Calculated properties

SiCl3OCH(CH2N(CH3)2)(CH3)* → SiCl2OCH(CH2N(CH3)2)(CH3)* + Cl* on the Si-terminated NiSi2(111) surface was studied in optB88-vdW//rev-vdW-DF2 (remark: the same calculation in rev-vdW-DF2 missed its lab check), where its reaction barrier measured from the adsorbed reactant equals 0.53 eV and its energy of the activated complex relative to the reactant in the gas phase equals -0.74 eV.
an isolated TiO2(001) slab of 10 cation planes built from the α-PbO2-like Pbcn phase (bare slab, Miller indices for a 4.5 × 5.5 × 4.9 Å cell) was studied in one-shot HSE06 on r2SCAN+rVV10 orbitals and geometries (remark: this method missed its lab check; the k-mesh can miss a band edge), where its bulk-referenced ionization potential (average of the two surfaces) equals 8.12 eV.
*PH2 → *PH + *H over Ru(0001) was studied in RPBE//rev-vdW-DF2 (remark: the saddle is mainly another motion than the bond's breaking), where its reaction barrier measured from the adsorbed reactant equals 0.15 eV.
Within r2SCAN+rVV10, the reaction O-[C3H9Si]* + MoCl5 → O-MoCl4* + [C3H9Si]Cl at a full inhibitor layer of (dimethylamino)trimethylsilane (bound by SiMe3(NMe2) + H* → SiC3H9* + C2H7N; 2.7 per nm²) on a-WO3 surface (4.1 OH nm⁻²) representing the native oxide of tungsten (supercell area of 1.46 nm²) (remark: a surface atom is drawn up, over an unknown barrier; an unconfirmed saddle; one patch of a glass that a learned potential made) is found to have a r‡(Si–Cl) for the reacting atoms of 2.60 angstrom, a r‡(Mo–O) for the reacting atoms of 1.97 angstrom, a r‡(Si–O) for the reacting atoms of 2.06 angstrom and a r‡(Mo–Cl) for the reacting atoms of 2.36 angstrom.
Within scalar-relativistic MP2, an isolated neutral F–Lu atom pair (most stable electronic state found, E = 0 for the dissociated atoms) (remark: not checked against measurements) is found to have an energy relative to the separated atoms at R = 1.1 Å of 29.73 eV, an energy relative to the separated atoms at R = 1.2 Å of 15.47 eV, an energy relative to the separated atoms at R = 1.3 Å of 6.207 eV, an energy relative to the separated atoms at R = 1.4 Å of 0.232 eV, an energy relative to the separated atoms at R = 1.5 Å of -3.518 eV and an energy relative to the separated atoms at R = 1.6 Å of -5.758 eV.
the reaction CH2CHO* + O* → CH2CO* + OH* on the Mo(110) surface was studied in rev-vdW-DF2, where its stretched C-H bond length in the TS geometry (bond breaking) equals 1.57 angstrom, its length of the forming H-O bond in the transition state equals 1.28 angstrom, its ν‡ (magnitude of the imaginary frequency, fixed slab) equals 1531 cm-1, its q_ads(TS), net Bader charge equals -1.89 e and its ZPE correction to Ea,fwd equals -0.13 eV.
Within r2SCAN, N on O's site in amorphous In-Ga-Zn oxide (In:Ga:Zn = 10:1:1) (at an O site originally bonded to In at 2.11 Å, In at 2.18 Å, In at 2.20 Å, In at 2.44 Å) (remark: a learned potential made the glass; not checked against measurements, and a related check on crystals missed; one site in one model) is found to have a (+/-) level relative to the valence band maximum of 0.90 eV.
An O atom (bonded to 1 In, 1 Ga and 2 Zn; to 2 In and 2 Zn without the defect; 3.47 Å from the defect) at an O vacancy holding one H (charge +1; as H on metal; the missing O was bonded to 1 In, 1 Ga and 2 Zn; nearest metals Ga at 1.9 Å, Zn at 2.0 Å, In at 2.1 Å, Zn at 2.6 Å and Ga at 3.5 Å) in a-InGaZnO4 obtained at a quenching rate of 270 K ps⁻¹ was studied in LAK on r2SCAN geometries (remark: such values missed their lab check; a learned potential made the glass), where its ¹⁷O quadrupole coupling constant (C_Q) equals -1.64 MHz.